{"formula": "Al(NCO)(g) dissociating to Al(g) and NCO(g)", "xc": "r2SCAN-D4//ωB97X-D3(BJ)", "remark": "not checked against measurements", "bond dissociation energy D_0 [eV]": 5.14}
{"formula": "gas-phase dissociation ZnEt(OEt) → ZnEt + OEt", "xc": "CCSD(T)//ωB97X-D3(BJ)", "remark": "not checked against measurements; a structure keeps a stray imaginary mode", "bond dissociation energy D_0 [eV]": 3.87}
{"formula": "gas-phase dissociation In(O)Me → InO + CH3", "xc": "ωB97M-V//ωB97X-D3(BJ)", "remark": "not checked against measurements", "bond dissociation energy D_0 [eV]": 2.15}
{"formula": "gas-phase dissociation GaH3(NMe3) → GaH3 + NMe3", "xc": "CCSD(T)//ωB97X-D3(BJ)", "remark": "not checked against measurements", "bond dissociation energy D_0 [eV]": 1.15}
{"formula": "ZnH(NiPr2) → ZnH + NiPr2 (gas phase)", "xc": "ωB97M-V//ωB97X-D3(BJ)", "remark": "not checked against measurements", "bond dissociation energy D_0 [eV]": 3.09}
{"formula": "the gas-phase dissociation HfOCl2 → HfCl2 + O", "xc": "PBE0-D3(BJ)//ωB97X-D3(BJ)", "remark": "not checked against measurements", "bond dissociation energy D_0 [eV]": 7.16}
{"formula": "gas-phase dissociation α-terpinene → C10H15 (SMILES C[C](C)C1=CC=C(C)CC1) + H", "case": "parent molecule: 1-isopropyl-4-methyl-1,3-cyclohexadiene", "xc": "ωB97M-V//ωB97X-D3(BJ)", "remark": "not checked against measurements", "bond dissociation energy D_0 [eV]": 3.29}
{"formula": "gas-phase dissociation AsH2(iPr) → AsH(iPr) + H", "xc": "r2SCAN-D4//ωB97X-D3(BJ)", "remark": "not checked against measurements", "bond dissociation energy D_0 [eV]": 3.02}
{"formula": "Cu(PH3)(g) dissociating to Cu(g) and PH3(g)", "xc": "ωB97M-V//ωB97X-D3(BJ)", "remark": "not checked against measurements", "bond dissociation energy D_0 [eV]": 0.42}
{"formula": "RuBr2(CO)3 → RuBr2(CO)2 + CO (gas phase)", "xc": "B2GP-PLYP-D3(BJ)//ωB97X-D3(BJ)", "remark": "not checked against measurements", "bond dissociation energy D_0 [eV]": 1.42}
{"formula": "Mo(CO)(NO) → Mo(NO) + CO (gas phase)", "xc": "ωB97M-V//ωB97X-D3(BJ)", "remark": "not checked against measurements; a ground state's spin is unsure; spin-contaminated", "bond dissociation energy D_0 [eV]": 0.97}
{"formula": "Cl atom loss from gaseous SiCl3(NCO) to form SiCl2(NCO)", "xc": "B2GP-PLYP-D3(BJ)//ωB97X-D3(BJ)", "remark": "not checked against measurements", "bond dissociation energy D_0 [eV]": 4.68}
{"formula": "F atom loss from gaseous GaFBr to form GaBr", "xc": "ωB97M-V//ωB97X-D3(BJ)", "remark": "not checked against measurements", "bond dissociation energy D_0 [eV]": 3.08}
{"formula": "gas-phase dissociation GeCl2(py) → GeCl(py) + Cl", "case": "py: pyridine", "xc": "PBE0-D3(BJ)//ωB97X-D3(BJ)", "remark": "not checked against measurements", "bond dissociation energy D_0 [eV]": 3.94}
{"formula": "F atom loss from gaseous RhFCl2 to form RhCl2", "xc": "PBE0-D3(BJ)//ωB97X-D3(BJ)", "remark": "not checked against measurements", "bond dissociation energy D_0 [eV]": 2.85}
{"formula": "F atom loss from gaseous C2F3Br to form CFBrCF", "case": "parent molecule: bromotrifluoroethylene", "xc": "B2GP-PLYP-D3(BJ)//ωB97X-D3(BJ)", "remark": "not checked against measurements", "bond dissociation energy D_0 [eV]": 5.35}
{"formula": "gas-phase dissociation SiCl3(NEtMe) → SiCl2(NEtMe) + Cl", "xc": "B2GP-PLYP-D3(BJ)//ωB97X-D3(BJ)", "remark": "not checked against measurements", "bond dissociation energy D_0 [eV]": 4.66}
{"formula": "gas-phase dissociation WO(OMe)2 → WO(OMe) + OCH3", "xc": "r2SCAN-D4//ωB97X-D3(BJ)", "remark": "not checked against measurements", "bond dissociation energy D_0 [eV]": 4.68}
{"formula": "gas-phase dissociation SnH(vinyl) → SnH + C2H3", "xc": "ωB97M-V//ωB97X-D3(BJ)", "remark": "not checked against measurements", "bond dissociation energy D_0 [eV]": 2.72}
{"formula": "gas-phase dissociation AuMe(NH3) → Au(NH3) + CH3", "xc": "CCSD(T)//ωB97X-D3(BJ)", "remark": "not checked against measurements", "bond dissociation energy D_0 [eV]": 3.38}
{"formula": "the gas-phase dissociation GaMe2(OH2) → GaMe2 + H2O", "xc": "B2GP-PLYP-D3(BJ)//ωB97X-D3(BJ)", "remark": "not checked against measurements", "bond dissociation energy D_0 [eV]": 0.29}
{"formula": "Cl atom loss from gaseous W(CF3)Cl5 to form W(CF3)Cl4", "xc": "B2GP-PLYP-D3(BJ)//ωB97X-D3(BJ)", "remark": "not checked against measurements", "bond dissociation energy D_0 [eV]": 2.37}
{"formula": "O atom loss from gaseous PtOF to form PtF", "xc": "ωB97M-V//ωB97X-D3(BJ)", "remark": "not checked against measurements; a ground state's spin is unsure", "bond dissociation energy D_0 [eV]": 4.10}
{"formula": "the gas-phase dissociation ZnPh2 → ZnPh + Ph", "xc": "PBE0-D3(BJ)//ωB97X-D3(BJ)", "remark": "not checked against measurements", "bond dissociation energy D_0 [eV]": 3.41}